Computed values

Compound & Space group & Theory & Result \\
\hline
tetragonal PdMnCaGe$_2$ & #119 & r2SCAN & distance between nearest germanium atoms 2.49 Å; minimum manganese–germanium bond distance d$_{min}$ 2.54 Å; minimum palladium–germanium bond distance d$_{min}$ 2.54 Å; minimum calcium–germanium bond distance d$_{min}$ 3.18 Å \\
triclinic Cs$_2$PdN$_2$O$_4$Cl$_2$ & #2 & r2SCAN & minimum nitrogen–oxygen bond distance d$_{min}$ 1.23 Å; minimum palladium–nitrogen bond distance d$_{min}$ 2.01 Å; minimum palladium–chlorine bond distance d$_{min}$ 2.35 Å; minimum cesium–oxygen bond distance d$_{min}$ 3.13 Å \\
monoclinic NiCu$_2$GeS$_4$ & #5 & r2SCAN & minimum germanium–sulfur bond distance d$_{min}$ 2.25 Å; minimum nickel–sulfur bond distance d$_{min}$ 2.25 Å; minimum copper–sulfur bond distance d$_{min}$ 2.27 Å \\
cubic In$_2$Pt$_6$B & #225 & r2SCAN & minimum platinum–boron bond distance d$_{min}$ 2.10 Å; minimum platinum–indium bond distance d$_{min}$ 2.91 Å \\
monoclinic PuRhSr$_2$O$_6$ & #14 & r2SCAN+U & minimum rhodium–oxygen bond distance d$_{min}$ 2.04 Å; minimum plutonium–oxygen bond distance d$_{min}$ 2.12 Å; minimum strontium–oxygen bond distance d$_{min}$ 2.52 Å \\
CuPuCl4 & C2/c & r2SCAN+rVV10 & minimum copper–chlorine bond distance d$_{min}$ 2.12 Å; minimum plutonium–chlorine bond distance d$_{min}$ 2.70 Å \\
monoclinic NbTi$_2$ZrN$_4$ & #10 & r2SCAN & minimum titanium–nitrogen bond distance d$_{min}$ 2.13 Å; minimum niobium–nitrogen bond distance d$_{min}$ 2.23 Å; minimum zirconium–nitrogen bond distance d$_{min}$ 2.24 Å \\
HfPdAl & P-62m & r2SCAN & minimum palladium–aluminum bond distance d$_{min}$ 2.55 Å; minimum hafnium–palladium bond distance d$_{min}$ 2.80 Å \\
KSeF₅ & Pnma & r2SCAN & minimum selenium–fluorine bond distance d$_{min}$ 1.74 Å; minimum potassium–fluorine bond distance d$_{min}$ 2.77 Å \\
monoclinic ScAuBaTe$_3$ & #11 & r2SCAN+rVV10 & minimum gold–tellurium bond distance d$_{min}$ 2.78 Å; minimum scandium–tellurium bond distance d$_{min}$ 2.89 Å; minimum barium–tellurium bond distance d$_{min}$ 3.45 Å \\
monoclinic ZrHg$_3$Se$_2$Cl$_6$ & #14 & r2SCAN+rVV10 & minimum zirconium–chlorine bond distance d$_{min}$ 2.47 Å; minimum mercury–selenium bond distance d$_{min}$ 2.51 Å \\
monoclinic CeBr$_2$Cl$_2$ & #13 & r2SCAN+rVV10 & minimum cerium–bromine bond distance d$_{min}$ 2.65 Å; minimum cerium–chlorine bond distance d$_{min}$ 2.71 Å \\
orthorhombic Ga$_4$ZrY & #71 & r2SCAN & distance between nearest gallium atoms 2.38 Å; minimum zirconium–gallium bond distance d$_{min}$ 3.06 Å; minimum yttrium–gallium bond distance d$_{min}$ 3.07 Å \\
FeAm2SbO7 & Imma & r2SCAN+U & minimum antimony–oxygen bond distance d$_{min}$ 1.98 Å; minimum iron–oxygen bond distance d$_{min}$ 2.03 Å; minimum americium–oxygen bond distance d$_{min}$ 2.23 Å \\
orthorhombic Al$_7$Pd & #63 & r2SCAN & minimum palladium–aluminum bond distance d$_{min}$ 2.62 Å; distance between nearest aluminum atoms 2.73 Å \\
tetragonal Al$_2$ZnFeLa & #123 & r2SCAN & minimum iron–aluminum bond distance d$_{min}$ 2.30 Å; minimum iron–zinc bond distance d$_{min}$ 2.35 Å; minimum lanthanum–zinc bond distance d$_{min}$ 3.25 Å \\